Calculated properties

Calculations on In substituting for Co in B20 CoSi (P213) (1 in 16) with SOGGA11 yield a substitutional energy of 4.40 eV.

Calculations on the (100) face of In2Sn5 intermetallic (Immm) (film thickness 5.0 Å) with HSEsol yield an E_vac − EF of 4.13 eV.

With DFT-r2SCAN, we obtain for Ru3Pt5 intermetallic (P4/mmm) a length of lattice vector a of 2.723 Å, a lattice constant c of 15.74 Å, a calculated density of 18.18 g/cc, an average nearest-neighbor distance of 2.705 Å and a minimum atomic pair distance r_min of 2.703 Å.

Calculations on the (010) face of TaMoSi (tantalum molybdenum silicide) (Ima2) (film thickness 6.0 Å) with DFT-PBEsol yield a DOS within ~0.2 eV of EF of 0.801 states/eV per atom.

With DFT-r2SCAN, we obtain for Cs incorporated on the Ba sublattice in BaCuSi (barium copper silicide) (P213) (site fraction 1/8) a substitutional energy of 1.83 eV.

Calculations on ordered In0.5Ga0.5As0.5Sb0.5 (Pmm2) with r²SCAN+D4 yield a calculated HOMO-LUMO gap of 0.000 eV.

Calculations on the (101) face of LaCoSb2 (lanthanum cobalt antimonide) (P4/nmm) (film thickness 8.0 Å) with HSE03 (remark: doubtful) yield an E_vac − EF of 4.17 eV.

With r²SCAN-L, we obtain for Fe4Pt2Ni intermetallic (I4mm) a magnetic moment per atom of 1.67 μ_B/atom.

Calculations on MgLaAu4Zn2 intermetallic (R-3m) with DFT-HSE06 (remark: doubtful: it includes the strain energy of another functional's geometry) yield a formation enthalpy of -0.53 eV atom⁻¹.

With DFT-HSE06, we obtain for the (010) face of Sr3Pd2Sn3 intermetallic (C2/m) (film thickness 7.0 Å) an E_vac − EF of 3.57 eV.

With N12, we obtain for the (110) face of Pb6S5 (lead sulfide) (C2/m) (film thickness 5.9 Å) (remark: doubtful: it includes the strain energy of another functional's geometry) a surface energy σ of 0.21 J m-2.

With DFT-PBEsol, we obtain for Cs4KRb3Cd8Sb4As4 (P1) a formation enthalpy of -0.39 eV atom⁻¹.